Relaxed structures from a DFT study of Ca on In's site in In3AlAs4 (P-43m)

They can include metastable forms and reference structures, such as a clean host or a free molecule. Learned potentials proposed many of the starting structures, and made any amorphous part.

A periodic cell (Al6As24CaIn17, charge -1), relaxed in DD-RSH-CAM:
48
Lattice="-5.9727 -5.9727 5.9727 -5.9727 5.9727 5.9727 -5.9727 0 -11.9455" pbc="T T T"
In -8.946 -0.039 -8.927
As -7.43 1.307 -7.31
In -8.971 -3.034 -5.97
In -8.949 2.938 -5.975
Al -6.017 -0.067 -5.911
As -10.497 -4.652 -4.625
As -7.437 -1.483 -4.481
As -10.526 1.431 -4.535
As -4.544 1.406 -4.54
Ca -11.951 -2.956 -2.973
In -8.957 0.022 -2.952
In -2.986 -0.009 -2.988
In -11.943 2.99 -2.984
In -5.996 -2.981 -2.911
As -4.54 -1.419 -1.405
As -13.362 1.431 -1.436
As -7.37 1.453 -1.425
As -10.521 4.539 -1.413
As -10.462 -1.308 -1.308
In -8.969 -2.956 0.026
Al -5.958 0.015 0.015
In -8.964 2.977 -0.005
Al -11.917 0.058 0.054
As -13.36 -1.444 1.415
As -4.49 1.419 1.418
As -7.403 4.552 1.405
As -7.387 -1.418 1.451
As -10.522 1.49 1.492
In -5.942 2.997 2.912
In -11.93 -2.981 2.967
In -5.98 -2.985 3.004
In -14.943 -0.034 2.951
In -8.955 0.017 2.987
As -7.396 -4.569 4.537
As -10.527 -1.414 4.523
As -7.389 1.493 4.479
As -4.556 -1.444 4.558
As -13.423 1.419 4.556
In -8.944 -2.958 5.942
Al -5.997 0.058 5.918
Al -5.925 5.909 5.915
Al -11.958 0.014 5.96
In -8.95 2.979 5.974
As -7.443 -1.318 7.278
As -10.539 1.45 7.396
As -7.391 4.536 7.386
In -8.948 0.018 8.918
As -10.473 -1.476 10.455

A periodic cell (Al6As24CaIn17, net moment 1 μB), relaxed in DD-RSH-CAM:
48
Lattice="-5.9727 -5.9727 5.9727 -5.9727 5.9727 5.9727 -5.9727 0 -11.9455" pbc="T T T"
In -8.893 -0.036 -8.888
As -10.493 -1.471 -7.384
As -7.334 1.365 -7.356
As -10.473 4.461 -7.396
In -8.889 2.906 -5.953
Al -11.872 5.923 -5.979
In -8.949 -3.055 -5.935
Al -5.986 -0.056 -5.918
As -10.531 -4.592 -4.555
As -7.421 -1.471 -4.493
As -10.485 1.416 -4.501
As -4.537 1.401 -4.524
As -13.345 4.536 -4.543
Ca -12.164 -2.795 -3.163
In -2.976 -0.021 -2.981
In -11.925 2.989 -2.98
In -5.966 2.977 -2.993
In -5.988 -2.987 -2.926
In -8.951 -0.033 -2.912
In -14.985 0.066 -2.91
As -10.532 -1.405 -1.369
As -4.528 -1.433 -1.404
As -13.324 1.422 -1.412
As -7.365 1.427 -1.411
As -10.507 4.529 -1.402
In -8.992 -2.989 0.002
Al -5.953 -0.009 0.019
In -8.951 2.962 0
Al -11.888 0.012 0.055
As -13.36 -1.431 1.44
As -7.406 -1.432 1.426
As -7.398 4.541 1.415
As -4.499 1.376 1.465
As -10.513 1.47 1.486
In -5.936 3.002 2.922
In -5.991 -2.964 2.992
In -14.955 -0.013 2.978
In -8.942 0.008 2.981
As -7.351 -4.591 4.533
As -10.515 -1.411 4.535
As -7.383 1.478 4.499
As -13.398 1.412 4.561
In -8.994 -3.085 5.898
Al -5.879 0.099 5.88
Al -11.954 0.007 5.978
In -8.932 2.988 5.987
As -7.692 -1.095 7.054
As -10.529 1.455 7.4

A periodic cell (Al6As24CaIn17, charge +1), relaxed in DD-RSH-CAM:
48
Lattice="-5.9727 -5.9727 5.9727 -5.9727 5.9727 5.9727 -5.9727 0 -11.9455" pbc="T T T"
In -8.906 -0.045 -8.912
As -10.513 -1.48 -7.397
As -10.472 4.465 -7.41
As -7.388 1.318 -7.301
In -8.962 -3.054 -5.955
Al -5.97 -0.082 -5.899
In -8.906 2.938 -5.94
As -10.543 -4.58 -4.557
As -13.345 4.54 -4.558
As -7.432 -1.493 -4.493
As -10.505 1.406 -4.509
As -4.538 1.397 -4.527
Ca -12.273 -2.841 -3.173
In -2.982 -0.035 -2.991
In -5.971 2.942 -2.982
In -11.935 2.995 -2.983
In -6 -3.016 -2.926
In -8.98 -0.055 -2.932
As -10.577 -1.447 -1.411
As -4.548 -1.433 -1.423
As -13.33 1.407 -1.428
As -7.394 1.406 -1.418
As -10.509 4.528 -1.414
In -9.017 -2.988 -0.017
Al -17.842 -0.042 -0.018
Al -11.878 0.005 0.03
Al -5.975 -0.028 0.01
In -8.958 2.961 -0.012
As -13.341 -1.427 1.448
As -7.43 -1.44 1.412
As -4.52 1.369 1.447
As -7.404 4.531 1.412
As -10.523 1.466 1.469
In -5.942 2.998 2.913
In -6.013 -2.968 2.969
In -14.966 -0.007 2.963
In -8.949 0.013 2.964
As -7.348 -4.605 4.512
As -10.518 -1.399 4.538
As -7.405 1.486 4.485
As -13.419 1.401 4.563
In -8.985 -3.122 5.888
Al -5.897 0.1 5.858
Al -11.968 0.005 5.98
In -8.939 2.996 5.974
As -7.727 -1.087 6.994
As -10.545 1.47 7.377
In -9.014 0.064 8.998

A periodic cell (Al6As24CaIn17, charge +1), relaxed in DD-RSH-CAM:
48
Lattice="-5.9727 -5.9727 5.9727 -5.9727 5.9727 5.9727 -5.9727 0 -11.9455" pbc="T T T"
As -10.496 -1.472 -7.392
As -7.521 1.21 -7.182
In -8.958 -3.058 -5.939
Al -5.901 -0.101 -5.878
In -8.949 3.02 -5.899
As -10.57 -4.565 -4.539
As -7.429 -1.473 -4.509
As -10.499 1.403 -4.513
As -4.519 1.415 -4.52
Ca -12.316 -2.905 -3.089
In -2.967 -0.03 -2.991
In -11.941 2.99 -2.985
In -5.985 2.956 -2.992
In -5.973 -2.998 -2.943
In -8.974 -0.059 -2.932
As -10.579 -1.453 -1.4
As -4.533 -1.429 -1.424
As -13.342 1.416 -1.425
As -7.394 1.404 -1.424
As -10.492 4.52 -1.432
In -8.987 -2.989 -0.017
Al -17.846 -0.028 -0.026
Al -11.894 0.013 0.025
Al -5.971 -0.027 -0.004
In -8.949 2.956 -0.009
As -7.423 -1.427 1.412
As -4.524 1.387 1.428
As -7.4 4.54 1.394
As -13.344 -1.405 1.452
As -10.516 1.458 1.455
In -2.96 -0.085 2.948
In -5.955 2.998 2.908
In -5.999 -2.959 2.965
In -14.956 0.017 2.966
In -8.964 -0.001 2.967
As -7.35 -4.587 4.514
As -10.529 -1.425 4.522
As -13.394 1.421 4.548
As -7.397 1.475 4.471
As -4.516 4.486 4.511
In -8.995 -3.089 5.87
Al -5.897 0.105 5.852
Al -11.957 0.003 5.962
In -8.952 2.979 5.957
As -7.661 -1.127 7.057
As -10.542 1.459 7.384
As -7.359 4.518 7.359
In -9.01 0.076 8.999

A periodic cell (Al6As24CaIn17, charge +3), relaxed in DD-RSH-CAM:
48
Lattice="-5.9727 -5.9727 5.9727 -5.9727 5.9727 5.9727 -5.9727 0 -11.9455" pbc="T T T"
As -7.599 1.11 -7.042
Al -5.771 -0.04 -5.884
In -8.964 -2.916 -5.814
In -9.027 2.961 -5.824
As -7.243 -1.445 -4.534
As -13.314 4.523 -4.481
As -10.537 1.355 -4.435
As -10.478 -3.964 -3.923
Ca -13.061 -3.005 -3.047
In -8.915 -0.173 -3.012
In -2.96 0.006 -3.02
In -5.994 2.919 -2.986
In -11.88 2.999 -2.899
As -10.5 -2.092 -2.071
As -7.417 1.342 -1.451
As -16.416 -1.426 -1.402
As -4.483 -1.404 -1.439
As -13.424 1.497 -1.389
As -10.419 4.561 -1.435
In -8.903 -3.019 -0.162
Al -5.923 0.002 -0.013
In -8.885 2.976 -0.043
Al -12.174 0.179 0.206
As -7.428 -1.411 1.327
As -10.423 -4.458 1.422
As -10.445 1.402 1.379
As -7.373 4.545 1.422
As -13.424 -1.429 1.498
As -4.476 1.437 1.462
In -6.003 -2.942 2.881
In -3.015 -0.106 3.013
In -8.936 -0.042 2.953
In -11.859 2.94 3.015
In -5.944 3.025 2.954
In -14.893 0.137 3.068
As -7.337 -4.507 4.504
As -10.531 -1.439 4.49
As -7.397 1.467 4.466
As -4.567 -1.5 4.566
As -13.211 1.375 4.595
Al -6.119 5.843 5.847
In -9.004 -3.034 5.852
Al -5.884 0.112 5.859
In -8.9 3.015 5.938
Al -11.863 -0.039 6.011
As -7.678 -1.059 7.022
As -10.494 1.496 7.364
In -9.008 0.137 8.979
